DFT results

Q: What does RPBE give for Ti-for-Ni substitution at the (110) twin interface in MnP-type NiSi (A = 0.68 nm² per solute) (remark: not checked against measurements)?
A: The segregation energy from a substitutional site in bulk NiSi (negative if bound) (most stable site) is -0.66 eV.